Simulation summary

Within DFT-r2SCAN, Ca₂RhAl₃ in P6₃/mmc, No. 194 is found to have an average Ca Bader charge of 1.29 e, an average Rh Bader charge of -2.88 e and an average Al Bader charge of 0.10 e. Within DFT-r2SCAN, La7Ni2S2 in Imm2 is found to have an average La Bader charge of 0.92 e, an average Ni Bader charge of -1.70 e and an average S Bader charge of -1.51 e. Within DFT-r2SCAN, Li₃Ho₂BiSe₆ in C2/m, No. 12 is found to have an average Li Bader charge of 0.91 e, an average Ho Bader charge of 1.89 e, an average Bi Bader charge of 1.20 e and an average Se Bader charge of -1.29 e. Within r2SCAN+rVV10, AuGaTe₂ in P1, No. 1 is found to have an average Au Bader charge of -0.34 e, an average Ga Bader charge of 0.71 e and an average Te Bader charge of -0.19 e. Ca₂Ag₂Zn₃ in C2/m, No. 12 was studied in DFT-r2SCAN, where its average Ca Bader charge equals 1.36 e, its average Ag Bader charge equals -0.89 e and its average Zn Bader charge equals -0.31 e. Within DFT-r2SCAN, BaCu6Si2 in P4/mmm is found to have an average Ba Bader charge of 1.30 e, an average Cu Bader charge of -0.10 e and an average Si Bader charge of -0.35 e. Within r2SCAN+rVV10, C₁₅H₁₃ClNO₂PSe in P1̄, No. 2 is found to have an average Cl Bader charge of -0.30 e. Within DFT-r2SCAN, SrCa₂Mg₂ in P4/mbm, No. 127 is found to have an average Sr Bader charge of 1.11 e, an average Ca Bader charge of 1.10 e and an average Mg Bader charge of -1.66 e. MoZnGa2 in I4/mmm was studied in DFT-r2SCAN, where its average Mo Bader charge equals 0.14 e, its average Zn Bader charge equals -0.02 e and its average Ga Bader charge equals -0.06 e. Y₃NTe₃ in P2₁/c, No. 14 was studied in r2SCAN+rVV10, where its average Y Bader charge equals 1.91 e, its average N Bader charge equals -1.86 e and its average Te Bader charge equals -1.30 e. B2H6 in P21/c was studied in r2SCAN+rVV10, where its average B Bader charge equals 1.90 e and its average H Bader charge equals -0.63 e. Zr₄Fe in I4/m, No. 87 was studied in DFT-r2SCAN, where its average Zr Bader charge equals 0.40 e and its average Fe Bader charge equals -1.61 e. MgCuGe in I4/mmm, No. 139 was studied in DFT-r2SCAN, where its average Mg Bader charge equals 1.60 e, its average Cu Bader charge equals -0.39 e and its average Ge Bader charge equals -1.21 e. ZrTi2Ga4 in I4/mmm was studied in DFT-r2SCAN, where its average Zr Bader charge equals 1.40 e, its average Ti Bader charge equals 1.05 e and its average Ga Bader charge equals -0.87 e. NdMg5Ni in Cmcm was studied in DFT-r2SCAN, where its average Nd Bader charge equals 1.03 e, its average Mg Bader charge equals 0.50 e and its average Ni Bader charge equals -3.52 e. Within DFT-r2SCAN, CaCe2Se2F4 in I4/mmm is found to have an average Ca Bader charge of 1.71 e, an average Ce Bader charge of 2.00 e, an average Se Bader charge of -1.17 e and an average F Bader charge of -0.84 e. MoO₂F in Cm, No. 8 was studied in r2SCAN+U, where its average Mo Bader charge equals 2.75 e, its average O Bader charge equals -1.01 e and its average F Bader charge equals -0.74 e. Mn₂BrCl₄ in Fdd2, No. 43 was studied in r2SCAN+U+rVV10, where its average Mn Bader charge equals 1.49 e, its average Br Bader charge equals -0.48 e and its average Cl Bader charge equals -0.63 e. Ag₄SbTe in P4/mmm, No. 123 was studied in DFT-r2SCAN, where its average Ag Bader charge equals 0.10 e, its average Sb Bader charge equals -0.02 e and its average Te Bader charge equals -0.39 e. ZrTi₆Sb₆ in P6/mmm, No. 191 was studied in DFT-r2SCAN, where its average Zr Bader charge equals 1.36 e, its average Ti Bader charge equals 0.93 e and its average Sb Bader charge equals -1.15 e. Within r2SCAN+rVV10, Y₆InGe₂Te₃ in C2/m, No. 12 is found to have an average Y Bader charge of 1.69 e, an average In Bader charge of -1.70 e, an average Ge Bader charge of -2.10 e and an average Te Bader charge of -1.41 e. Cu₄NiGe₂S₇ in C2, No. 5 was studied in DFT-r2SCAN, where its average Cu Bader charge equals 0.56 e, its average Ni Bader charge equals 0.73 e, its average Ge Bader charge equals 1.32 e and its average S Bader charge equals -0.80 e. Mg3Zn2Al in Fd-3m was studied in DFT-r2SCAN, where its average Mg Bader charge equals 1.29 e, its average Zn Bader charge equals -2.03 e and its average Al Bader charge equals 0.20 e. Sr₂Pd₁₂Cu₅ in R3̄m, No. 166 was studied in DFT-r2SCAN, where its average Sr Bader charge equals 1.42 e, its average Pd Bader charge equals -0.32 e and its average Cu Bader charge equals 0.19 e.